wurtzite GaN, (0001) in-plane biaxial strain of +1.5% | GW (G₀W₀@PBE) | theoretical Eg: 2.89 eV; vs expt.: unstrained GaN (hexagonal, P63mc): band gap = 3.5 eV (0 K)
CoSe (space group P6₃/mmc, No. 194), P = 6 GPa | GGA-PBE | theoretical Eg: 0.00 eV
CdHgZnS3 (space group Cm) | HSE06@PBE | theoretical Eg: 1.63 eV
KScO2 (space group R-3m), -0.8% biaxial strain in the (0001) plane | LDA (VWN) | theoretical Eg: 3.49 eV
PtAgGa₄ (space group P4/mmm, No. 123) | GGA-PBE | theoretical Eg: 0.00 eV
ScSbTe₂Se, 2D sheet | HSE | theoretical Eg: 1.64 eV
CdZnO2 (space group P3m1), -3% uniaxial strain along [0001], other dimensions held | HSE | theoretical Eg: 1.23 eV
PbCdSSe (space group P6̄m2, No. 187) | WC | theoretical Eg: 0.00 eV